formula; space group; case; method; remark; result; measured
Cu2Si2O5; I422, tetragonal; -; r²SCAN+U+rVV10; -; net moment 0.00 μB/atom; -
W7Ti; P4/mmm, tetragonal; (0 0 1) surface; r²SCAN; -; surface energy 4.02 J/m2; -
RbCuTiO3; Cmcm; -; HSE06; -; theoretical band gap 2.80 eV; -
ReRbO4; Pbcn, orthorhombic; -; r²SCAN; -; "density 4.64 g/cm³; energy above competing phases 19 meV/atom; cohesive energy 5.31 eV/atom"; ReRbO4 (H0_4, I41/a): density = 4.99 g/cm³
Al2BeO4; Fd-3m, cubic; F_i; r²SCAN, against HSE06's band edges; -; "defect's donor level, below the conduction-band bottom 5.80 eV; defect's acceptor level, above the valence-band top 2.83 eV; defect's deepest level, from the nearer band edge 2.83 eV"; -
KTl5In6Se12; P4/nbm; -; r²SCAN+rVV10; -; volume 27.9 Å³/atom; -
Hg3Na16Te8; R-3m, rhombohedral; (0001) surface; r²SCAN; -; surface energy 0.19 J/m2; -
CdNa3SbO5; P-1, triclinic; (1 1 -1) surface; r²SCAN; -; surface energy 0.87 J/m2; -
Ca12Y18ZnGe18; R-3m; -; r²SCAN; -; theoretical band gap 0.00 eV; -
AlCo4LiO8; F-43m, cubic; -; HSE06; -; theoretical band gap 4.03 eV; -
Zr2OsPd2Cd2; I4/mmm; -; r²SCAN; -; energy of formation -0.52 eV/atom; -
Ga2V3N2; P-6m2, hexagonal; (20-21) surface; r²SCAN; -; surface energy 1.44 J/m2; -
Bi2Ge3Te6; P6_3mc, hexagonal; -; optB86b-vdW; -; net moment 0.00 μB/atom; -
Ta2CN; P4/mmm, tetragonal; -; r²SCAN; -; "density 14.84 g/cm³; energy above competing phases 177 meV/atom; cohesive energy 7.89 eV/atom; states at Fermi level 0.36 per eV per atom"; -
Ni3Sc5; Pnma, orthorhombic; -; r²SCAN; -; volume 18.0 Å³/atom; -
Ta8Zr3C7; P-3m1, trigonal; -; r²SCAN; -; "density 12.29 g/cm³; energy above competing phases -4 meV/atom; cohesive energy 8.25 eV/atom; states at Fermi level 0.19 per eV per atom"; -
Zr2N2Se; I4/mmm, tetragonal; -; HSE06; -; net moment 0.00 μB/atom; -
CuMg4O5; Pnnm; (510) surface; r²SCAN+U; -; ionization energy 4.79 eV; -
SnPbSe2; Cm, monoclinic; -; the RPA on parting layers (on PBEsol's orbitals, with vdW-DF3-opt2's spacing and relaxation); -; exfoliation energy by the RPA 32.1 meV/Å²; -
NaMgWN3; C2/m; -; r²SCAN; -; theoretical least direct gap 1.37 eV; -
SnZnCu2O4; P2/c, monoclinic; -; HSE06; -; energy of formation -1.18 eV/atom; -
TaSi2N4; P-6m2, hexagonal; -; r²SCAN+rVV10; the magnetic order is undecided; "largest atomic moment 0.29 μB; magnetisation 0.13 T; size of the spin polarisation at Fermi level 74 %; lead of parallel spins over the best other order 0.1 meV per magnetic atom"; -
AlPt6Si2; P-62m, hexagonal; (11-21) surface; r²SCAN; perhaps lowered by a distortion; surface energy 1.43 J/m2; -
SnO2; Pbca; -; HSE06; -; theoretical least direct gap 3.06 eV; SnO2 (rutile, P42/mnm): band gap = 3.7 eV
CaTa2O6; Pnma; -; HSE06; -; "bulk modulus in HSE06 135 GPa; shear modulus in HSE06 84 GPa; Young's modulus in HSE06 209 GPa"; -
TiSi8N12; P2_1/m, monoclinic; -; r²SCAN; -; "density 3.24 g/cm³; energy above competing phases 45 meV/atom; cohesive energy 6.02 eV/atom"; -
γ-FeO2H; Cmc2_1, orthorhombic; element: O, u: Fe 1.5; r²SCAN+U with 1.5 eV on Fe; -; energy of a vacancy of O in a face 3.86 eV; -
Pd5B; P2_1/c, monoclinic; (0 1 0) surface; RPA, on RPBE's structures; -; "adsorption energy of H in the RPA -0.40 eV; adsorption energy of CO in the RPA -1.17 eV; adsorption energy of H less that of CO in the RPA 0.77 eV"; -
niningerite (MgS); -; -; r²SCAN; -; bulk modulus 80 GPa; bulk modulus = 78.9 GPa
NbNi5Zn2Sb2; I4/mmm; -; r²SCAN; -; "shear modulus 35 GPa; Young's modulus 95 GPa"; -
TlSbO3; P6_322, hexagonal; -; r²SCAN+rVV10; -; theoretical band gap 2.72 eV; -
Ac2SbN; P21/m; -; r²SCAN; -; volume 30.3 Å³/atom; -